Calculated properties

Formula; Case; Theory; Remark; log10 of the desorption rate constant in s⁻¹ at 200 °C; log10 of the desorption rate constant in s⁻¹ at 300 °C; log10 of the desorption rate constant in s⁻¹ at 400 °C
O2/Ru(10-11); -; detailed balance with unit sticking on rev-vdW-DF2; "this method missed its lab check on binding energies; some starts fell apart, so it may be short-lived"; -9.1; -4.7; -1.7
SiH2F2/Mo(321); -; detailed balance with unit sticking on r²SCAN+rVV10//rev-vdW-DF2; "the same calculation in rev-vdW-DF2 missed its lab check on binding energies; some starts fell apart, so it may be short-lived"; -8.5; -4.2; -1.2
Rh(hfac)(CO)2 adsorbed on Rh(211); hfac: hexafluoroacetylacetonate; detailed balance with unit sticking on rev-vdW-DF2; this method missed its lab check on binding energies; -23.6; -16.4; -11.3
MoH2Cp2 adsorbed on Si-terminated tetragonal MoSi2(112); -; detailed balance with unit sticking on optB88-vdW//rev-vdW-DF2; "the same calculation in rev-vdW-DF2 missed its lab check on binding energies; some starts fell apart, so it may be short-lived"; 3.2; 5.6; 7.3